* Y3Ge2 (space group P4/mbm), (100) surface, 3.8 Å film: r2SCAN+D3(BJ) surface energy 1.60 J/m²
* Fe2PtNi (space group I-4m2), (100) surface, 7.3 Å film: HSEsol (remark: doubtful: it includes the strain energy of another functional's geometry) surface energy 2.25 J/m²
* MnHfSb2 (space group P-3m1), (10-10) surface, 6.9 Å film: HSE12 (remark: doubtful: it includes the strain energy of another functional's geometry) surface energy 0.85 J/m²
* V5Pd (space group C2/m, No. 12), (110) facet, 11.4 Å thick layer: WC (remark: doubtful: it includes the strain energy of another functional's geometry) surface energy 2.83 J/m²
* Fe3Co2Ni (space group P4mm, No. 99), (110) facet, 6.9 Å thick layer: PET-OMat-S (machine-learned potential) surface energy 2.45 J/m²
* VCr (space group Fd-3m), (111) surface, 10.0 Å film: DFT (LDA) (remark: doubtful: it includes the strain energy of another functional's geometry) surface energy 3.65 J/m²
* Pd2Te3 (space group R-3c, No. 167), (10-11) facet, 5.8 Å thick layer: DFT-PBEsol surface energy 0.53 J/m²
* ScHf2N3 (space group P-3m1, No. 164), (10-10) facet, 13.7 Å thick layer: DFT-PBEsol surface energy 3.30 J/m²
* Hf3Co2NiSi3 (space group P3m1), (11-20) surface, 5.9 Å film: BEEF-vdW (remark: doubtful: it includes the strain energy of another functional's geometry) surface energy 1.84 J/m²
* CoNi (space group C2/m, No. 12), (001) facet, 3.8 Å thick layer: MACE-MPA-0 (machine-learned potential) surface energy 2.17 J/m²
* NiAu (space group P4/nmm, No. 129), (100) facet, 11.3 Å thick layer: MACE-MPA-0 (machine-learned potential) surface energy 1.37 J/m²
* ordered Sr2.5Ca0.5Zn2 (space group P4/mmm, No. 123), (110) facet, 5.4 Å thick layer: DFT-HSE06 (remark: doubtful: it includes the strain energy of another functional's geometry) surface energy 0.46 J/m²
* Tl2TiO3 (space group Pnma), (100) surface, 6.3 Å film: SevenNet-l3i5 (machine-learned potential) surface energy 0.20 J/m²
* SrSn5Te6 (space group C2/m, No. 12), (010) facet, 20.2 Å thick layer: DFT-PBEsol surface energy 0.39 J/m²
* CoPd2Ni5 (space group Immm), (001) surface, 22.5 Å film: PET-OMat-S (machine-learned potential) surface energy 2.26 J/m²
* Sc4GaAlN2 (space group P-6m2, No. 187), (11-20) facet, 4.8 Å thick layer: DFT-r2SCAN surface energy 1.63 J/m²
* MgZr3Rh4 (space group R-3m, No. 166), (11-20) facet, 9.1 Å thick layer: SevenNet-l3i5 (machine-learned potential) surface energy 1.15 J/m²
* RhAl2 (space group P-62m), (10-10) surface, 18.4 Å film: optB88-vdW (remark: doubtful: it includes the strain energy of another functional's geometry) surface energy 1.74 J/m²
* Tl2HgSiTe4 (space group I-42m, No. 121), (001) facet, 10.5 Å thick layer: PET-OMat-S (machine-learned potential) surface energy 0.38 J/m²
* Li2NbO3 (space group C2/m, No. 12), (010) facet, 4.4 Å thick layer: HSE12+SOC (remark: doubtful: it includes the strain energy of another functional's geometry) surface energy 1.87 J/m²
* Ni4Cu (space group I4/m, No. 87), (110) facet, 7.8 Å thick layer: DFT-PBEsol surface energy 2.86 J/m²
* IrRhCo2 (space group I-4m2, No. 119), (100) facet, 3.6 Å thick layer: DFT-r2SCAN surface energy 2.33 J/m²
* ordered In0.5Ga0.5P (space group Cm, No. 8), (010) facet, 6.0 Å thick layer: DFT-r2SCAN surface energy 0.83 J/m²
* YbHg3 (space group P6_3/mmc, No. 194), (0001) facet, 9.9 Å thick layer: mBEEF (remark: doubtful: it includes the strain energy of another functional's geometry) surface energy 0.52 J/m²